Simulation summary

formula, symmetry, method, result
CsPu3F10, "C2/m, no. 12", r2SCAN+U, Pu–F nearest-neighbor distance 2.30 Å; Cs–F nearest-neighbor distance 2.95 Å
Ni3Rh2B2, "C2/m, no. 12", r2SCAN, Ni–B nearest-neighbor distance 1.99 Å; Rh–B nearest-neighbor distance 2.14 Å
IrPt3Sb8, "R-3, no. 148", r2SCAN, Ir–Sb nearest-neighbor distance 2.65 Å; Pt–Sb nearest-neighbor distance 2.69 Å
K2NiI2Br2, "Fmmm, no. 69", r2SCAN+U+rVV10, Ni–Br nearest-neighbor distance 2.46 Å; Ni–I nearest-neighbor distance 2.68 Å; K–Br nearest-neighbor distance 3.30 Å
C7H3Cl2N, "C2/m, no. 12", r2SCAN+rVV10, C–H nearest-neighbor distance 1.08 Å; C–N nearest-neighbor distance 1.16 Å; NN C–C separation 1.38 Å; C–Cl nearest-neighbor distance 1.72 Å
Ca2C2H, "C2/c, no. 15", r2SCAN, NN C–C separation 1.28 Å; Ca–H nearest-neighbor distance 2.40 Å
TiVMn2, P4/mmm, r2SCAN, Ti–Mn nearest-neighbor distance 2.58 Å; V–Mn nearest-neighbor distance 2.58 Å
MgAl2Se4, "I-42m, no. 121", r2SCAN+rVV10, Al–Se nearest-neighbor distance 2.41 Å; Mg–Se nearest-neighbor distance 2.56 Å
Mg2Ag3Al, "Cmcm, no. 63", r2SCAN, Ag–Al nearest-neighbor distance 2.81 Å; Mg–Ag nearest-neighbor distance 2.84 Å
C12H26S2, "P-1, no. 2", r2SCAN+rVV10, C–H nearest-neighbor distance 1.09 Å; H–S nearest-neighbor distance 1.35 Å
Sr4N2I, "R-3m, no. 166", r2SCAN+rVV10, Sr–N nearest-neighbor distance 2.62 Å; Sr–I nearest-neighbor distance 3.42 Å
LaNi12B6, "Cmc21, no. 36", r2SCAN, Ni–B nearest-neighbor distance 1.99 Å; La–B nearest-neighbor distance 3.07 Å
C9H7NOS2, "P21/c, no. 14", r2SCAN+rVV10, C–H nearest-neighbor distance 1.08 Å; C–O nearest-neighbor distance 1.21 Å; C–N nearest-neighbor distance 1.38 Å; NN C–C separation 1.39 Å; C–S nearest-neighbor distance 1.64 Å
Ru6ZnSi5, Immm, r2SCAN, Ru–Si nearest-neighbor distance 2.50 Å; Ru–Zn nearest-neighbor distance 2.56 Å
InCr2Se4, Fd-3m, r2SCAN, Cr–Se nearest-neighbor distance 2.59 Å; In–Se nearest-neighbor distance 2.63 Å
ZnIn2Ga2, R-3m, r2SCAN, Zn–Ga nearest-neighbor distance 2.70 Å; In–Ga nearest-neighbor distance 3.09 Å